Compound  Space group  System  Functional  Remark  Result
2H-AlN  -  zirconium at the aluminum position neighboring titanium at the aluminum position, charge +1, spin 1/2, about Cs symmetry, nucleus: N with 2 Al at 1.87 Å, 1 Zr at 2.03 Å and 1 Ti at 2.07 Å, 2.07 Å from the atom with the most spin  r²SCAN on HSE06 geometries  in a test radical the isotropic part was over 25% off the all-electron value  ¹⁴N isotropic hyperfine coupling constant -2.22 MHz; axial part b of the ¹⁴N hyperfine interaction (A∥ = a_iso + 2b) 1.82 MHz
wurtzite GaN  -  fluorine at the nitrogen position neighboring aluminum at the gallium position, charge +1, spin 1/2, about Cs symmetry, nucleus: N with 4 Ga at 1.91 to 1.97 Å, 3.75 Å from the atom with the most spin, mean of 2 alike  HSE06  this charge is never the stable one  ¹⁴N isotropic hyperfine coupling constant 10.8 MHz; axial part b of the ¹⁴N hyperfine interaction (A∥ = a_iso + 2b) 1.15 MHz; e²Qq/h (¹⁴N) 0.51 MHz; quadrupolar asymmetry parameter η_Q 0.50; ∫(ρ↑ − ρ↓) dV over the atom's Voronoi cell 0.026 electrons; site-projected net spin of s character (PAW sphere) 0.004 electrons
hexagonal BN  -  boron monovacancy neighboring silicon at the boron position, at the measured lattice, charge -1, spin 1/2, about C1 symmetry, nucleus: N with 2 B at 1.42 to 1.58 Å and 1 Si at 1.64 Å, part of the defect, 2.81 Å from the atom with the most spin  DD-PBE0 on HSE06 geometries  -  ¹⁴N isotropic hyperfine coupling constant -0.59 MHz; axial part b of the ¹⁴N hyperfine interaction (A∥ = a_iso + 2b) 0.49 MHz; e²Qq/h (¹⁴N) -2.49 MHz; ∫(ρ↑ − ρ↓) dV over the atom's Voronoi cell 0.004 electrons
beta-Si3N4  P63/m  Al on Si's site next to B on Si's site, charge -1, spin 1/2, about Cs symmetry, nucleus: N with 3 Si at 1.73 to 1.75 Å, 2.84 Å from the atom with the most spin, mean of 2 alike  r²SCAN on HSE06 geometries  in a test radical the isotropic part was over 25% off the all-electron value  ¹⁴N isotropic hyperfine coupling constant 5.97 MHz; axial part b of the ¹⁴N hyperfine interaction (A∥ = a_iso + 2b) 4.15 MHz